First-principles data

When a Ca interstitial defect in alpha-Al₂O₃ (in the lowest-energy configuration along its migration path) is calculated with r2SCAN meta-GGA (remark: not checked against measurements), the relaxation volume for q = +2, E_F at the VBM is 23.1 Å3 and the ΔV_rel (q = +2, E_F = E_C) is 39.0 Å3.

We ran ωB97M-V/SMD//B3LYP-D4 with no outer waters on the [CoF₄(H₂O)₂]⁻ anion in water (singlet octahedral complex) and found that its Co IAO atomic charge is 1.61 e, its mean partial charge per fluorine ligand in the intrinsic atomic orbital basis is -0.73 e, its mean net charge per inner-sphere water molecule in the intrinsic atomic orbital basis is 0.16 e and its charge of the most positive hydrogen atom in the intrinsic atomic orbital basis is 0.437 e.